Simulation summary

## hexagonal MnTe2 (manganese ditelluride) (P63mc)
rev-vdW-DF2 results
total magnetic moment per atom: 0.92 μ_B/atom

## CeLu2In3 (P4/mmm)
PBEsol+U results
total magnetic moment per atom: 0.19 μ_B/atom

## rhombohedral OsTlBr6 (R-3m), uniaxial [11-20] strain of +1.5%
MS2 results
total magnetic moment per atom: 0.00 μ_B/atom

## tetragonal WCoPt2 (P4/mmm)
DFT (PBEsol) results
remark: not the ground state
total magnetic moment per atom: 0.18 μ_B/atom

## MnRu2Ga (R-3m), +1.5% biaxial strain in the (10-10) plane
DFT (r2SCAN) results
total magnetic moment per atom: 0.00 μ_B/atom

## NiPtPdCu (F-43m)
DFT (PBEsol) results
total magnetic moment per atom: 0.33 μ_B/atom

## orthorhombic CrAg5 (Cmmm), FM configuration
MS-B86bl results
total magnetic moment per atom: 0.74 μ_B/atom

## CaFe2Si2 (I4/mmm), -2% uniaxial strain along [001]
PBEsol+SOC results
total magnetic moment per atom: 0.20 μ_B/atom

## rhombohedral Co2Pt2Rh3 (R3m), at the lattice parameters of Co2Pt2Cu3
GAM results
total magnetic moment per atom: 0.78 μ_B/atom

## Mn2CuAu3 (Cmmm), +3.6% shear strain between [001] and [100]
DFT (PBEsol) results
total magnetic moment per atom: 0.00 μ_B/atom

## orthorhombic NiAg (Pmma), (010)-layered antiferromagnetic order
TM results
total magnetic moment per atom: 0.00 μ_B/atom

## rhombohedral MnZn4Sn (R3m), at the lattice parameters of MnCu4Sn
DFT (r2SCAN) results
total magnetic moment per atom: 0.00 μ_B/atom